First-principles data

| Formula | Symmetry | System | Functional | Remark | Result |
|---|---|---|---|---|---|
| WTi2Se6 | C2/m | - | PET-OMAD-S (machine-learned potential) | doubtful: it includes the strain energy of another functional's geometry | energy of formation -0.87 eV per atom |
| HfTi$_{2}$CN$_{2}$ | P3m1 | -3% biaxial strain parallel to (11$\bar{2}$0) | PBEsol | - | volume 9.8 Å³ per atom |
| Ta2Co3Ag | R-3m | - | PBE | - | volume 13.9 Å³ per atom |
| SnGe | I$\bar{4}$m2 | - | LAK | - | density of states within about 0.2 eV of the Fermi level 0.384 states/eV per atom; mean Fermi velocity 13.17 10⁵ m/s |
| BGaAlP$_{3}$ | Imm2 | - | PBEsol | - | density 3.241 g/cm³; mean distance to the nearest neighbour 2.194 Å; lattice constant a 3.584 Å; lattice constant b 3.602 Å; lattice constant c 15.91 Å; mean distance from the B site to its 4 nearest neighbours 2.086 Å |
| In2CS | P3m1 | +1% biaxial strain in the (0001) plane | PBE+D3(BJ) | - | volume 21.4 Å³ per atom |
| α-lithium metaaluminate | - | under uniaxial strain of -0.5% in the [0001] direction | HSE06@PBE | - | calculated band gap 8.03 eV |
| TaGe | P6$_{3}$/mmc | - | MACE-MPA-0 (machine-learned potential) | - | volume 21.8 Å³ per atom |